Ni3Pd5Te in Amm2 | DFT-r2SCAN | net magnetic moment μ 0.00 μ_B/atom
trigonal Rh₃F₄ in P3, trigonal | DFT-r2SCAN | ρ 7.51 g cm⁻³ | decomposition energy ΔEd (compound minus competing phases) 72 meV/atom | cohesive energy 4.14 eV/atom | D(EF) 0.37 per eV per atom
tetragonal CuFe₂O₂F₄ (110) in P4₂/mnm, tetragonal | r²SCAN+rVV10 | surface energy γ 1.03 J/m²
CaMnN2 in Fdd2 | DFT-r2SCAN | E_f -0.79 eV/atom
orthorhombic Al₂VO₄ in Imma, orthorhombic | DFT-r2SCAN | ρ 4.19 g cm⁻³ | decomposition energy ΔEd (compound minus competing phases) 71 meV/atom | cohesive energy 6.27 eV/atom
tetragonal MgCo₂Be₈Si in I4̄2d, tetragonal | DFT-r2SCAN | E_f -0.18 eV/atom
Ta3Mn3C in I41md | DFT-r2SCAN | maximum atomic magnetic moment μ_max 3.19 μB | magnetization 0.27 T | magnitude of the spin polarization at the Fermi level 8 % | FM stabilisation energy against the most favourable competing order -77 meV per magnetic atom
monoclinic BaV₁₀O₁₇ in C2/c, monoclinic | r²SCAN+U | atomic volume 10.8 Å3/atom